DFT results

At the HSE06@PBE level, YInN2 (#164) shows a calculated VBM–CBM gap of 1.91 eV.
According to DFT (LDA), HfZrNbS6 (#156) ((0001) plane strained biaxially by -1.2%) has a N(E) within ~0.2 eV of E_F of 0.290 states/eV per atom.
At the revPBE level, a freestanding sheet of tungsten disulfide (WS2) (biaxial in-plane strain ε = -2%) shows an energy relative to the unstrained structure of 14.15 meV/atom and an avg. in-plane σ_2D (tension > 0) of -3.746 N/m.
According to DFT-PBEsol, a freestanding sheet of ordered Sb2Se1.5Te1.5 (biaxial in-plane strain ε = +1.5%) has a conduction band minimum below the vacuum level of 5.10 eV.
At the SevenNet-l3i5+D3(BJ) (machine-learned potential) level, ordered W0.5Mo0.5Se2 (#187) ((0001) plane strained biaxially by -1%) shows an average volume per atom of 19.7 Å³/atom.
At the PET-MAD-S 1.6 (machine-learned potential) level, Ti3TaSi4 (#47) shows a compression modulus of 139 GPa.
According to DFT-PBE, monoclinic triiron tetraselenide (AFM, alternating (010) planes) has a D_calc of 6.931 g/cm^3 and a mean distance to the closest neighbouring atom of 2.407 angstrom. Experimentally, Fe3Se4 (monoclinic, pseudo NiAs type, C2/m) has a density of 6.52 g/cm³ (powder, 293 K, X-ray density from cell, neutron diffraction).
According to DFT-PBE, HfMoO5 (Pmn21) (+2.4% uniaxial strain along [010], other dimensions held) (remark: doubtful) has an energy relative to the unstrained structure of 6.575 meV/atom.